Calculated properties

r2SCAN+U run on CsFeO2 [Fd-3m] finished: modulus of rigidity = 22 GPa, elastic modulus = 61 GPa
r²SCAN run on MgCd₂Sb₂ [P4₂/nmc] finished: modulus of rigidity = 18 GPa, elastic modulus = 48 GPa